Computed values

## orthorhombic ordered In0.2Al0.8P0.6As0.4 (Imm2)
DFT-PBEsol results
remark: without LO-TO splitting
ω_max(Γ): 438 1/cm

## GaAlN2 (P3m1), Sn substituting for Ga (site 2 of 2), 1 in 8
RPBE results
remark: doubtful: it includes the strain energy of another functional's geometry
substitution energy E_sub: 3.64 eV

## Na2LiSbO4 (P-6m2), (11-20) surface, 3.6 Å film
DFT-PBEsol results
ionisation energy: 4.29 eV

## tetragonal K3TaO8 (I-42m), Ta-site Hf, substituted fraction x = 1/4
DFT (r2SCAN) results
lattice parameter a: 6.831 Å
c-axis lattice parameter: 7.795 Å
avg. dopant–NN distance (8 neighbors): 2.110 Å
change in cell volume per atom: 0.934 %

## Pt7Au (Fm-3m), neutral Pt vacancy (next to 12 Pt), 32-atom cell, Au-rich
DFT-PBEsol results
defect formation energy: 1.49 eV

## hexagonal ordered Hf0.5Zr0.5N (P-6m2)
RPBE results
density of states within about 0.2 eV of the Fermi energy: 0.272 states/eV per atom

## polar orthorhombic ZrO2, (100) slab, d_slab = 8.0 Å
DFT-PBE results
ionisation energy: 7.12 eV

## monoclinic ordered Sn0.2Si0.3Ge0.5 (Cm), neutral Si vacancy defect (site 2 of 3), supercell size: 30 atoms, reference: pure elements
SevenNet-l3i5 (machine-learned potential) results
defect formation energy: 0.56 eV

## TaMoSSe3 (P3m1), Br substituting for S, 1 in 4
DFT (r2SCAN) results
density of states within about 0.4 eV of the Fermi energy: 0.460 states/eV per atom

## rock-salt MgO, neutral Mg vacancy defect, 32-atom simulation cell
DFT-PBE results
remark: doubtful: the moment doesn't fit the electron count, so bands are partly filled on this k-mesh
net spin magnetisation per cell: 1.857 Bohr magnetons
largest atomic spin magnetic moment: 0.147 Bohr magnetons

## orthorhombic TiNbS4 (Cmmm), S-site Cl (next to 2 Nb and 1 Ti), substituted fraction x = 1/16
DFT-PBEsol results
substitution energy E_sub: -0.78 eV

## monoclinic Sc2O3 (C2/m), (100) slab, d_slab = 5.6 Å
rigid-ion Morse (force field) results
specific surface energy: 1.48 J/m^2

## tetragonal TaNbN (P4/nmm)
DFT-PBE results
remark: without LO-TO splitting
ω_max(Γ): 560 1/cm

## cassiterite (SnO2), (110) slab, d_slab = 10.1 Å
rigid-ion Morse (force field) results
specific surface energy: 1.94 J/m^2

## monoclinic Ta3Ge4Si2 (C2), (001) slab, d_slab = 6.7 Å
optB88-vdW results
remark: doubtful: it includes the strain energy of another functional's geometry
specific surface energy: 2.05 J/m^2

## hexagonal ScAl2P3 (P-6m2), (11-20) slab, d_slab = 5.4 Å
DFT-PBE results
specific surface energy: 1.04 J/m^2

## tetragonal LiFeAs (P4/nmm), (100) slab, d_slab = 3.7 Å
DFT (LDA) results
remark: doubtful
density of states within about 0.2 eV of the Fermi energy: 1.282 states/eV per atom

## orthorhombic TiGeSi (F222), (110) slab, d_slab = 4.3 Å
DFT-PBE results
remark: doubtful
density of states within about 0.2 eV of the Fermi energy: 0.472 states/eV per atom

## trigonal ordered W0.5Mo0.5S0.5Te1.5 (P3m1), neutral Te vacancy defect (site 1 of 3), 24-atom simulation cell
rev-vdW-DF2 results
average outward breathing displacement of the defect's nearest neighbours: -0.103 Å
maximum change in position of a host atom: 0.133 Å

## tetragonal Ba2F2ICl (P4mm)
WC results
remark: doubtful: it includes the strain energy of another functional's geometry
alloy formation enthalpy from the P4/nmm parent compounds BaFI and BaFCl: 22.21 meV/atom

## PdPb2 (I4/mcm), (101) surface, 11.3 Å film
r²SCAN+SOC results
remark: doubtful: it includes the strain energy of another functional's geometry
specific surface energy: 0.51 J/m^2

## InGaN2, (11-20) film, about 8 Å thick (on the ordered crystal's own axes), with Al for the outermost In
PBE0@PBE results
calculated direct band gap: 2.854 eV

## triclinic La3SiI5 (P-1), (010) slab, d_slab = 8.7 Å
PBEsol+D3 results
E_vac − E_CBM: 3.47 eV

## monoclinic ordered Mo0.5W0.5MnCo2P2 (Pm)
SevenNet-l3i5 (machine-learned potential) results
atomic volume: 11.7 A^3/atom